Compound	Space group	Theory	Remark	E$_{mix}$ (ref. Cu$_{2}$C$_{2}$N$_{2}$SeS and Cu$_{2}$C$_{2}$N$_{2}$TeS, both Pm) [meV atom⁻¹]
ordered CuCNTe$_{0.25}$Se$_{0.25}$S$_{0.5}$	Cm	r²SCANh	doubtful: it includes the strain energy of another functional's geometry	1.436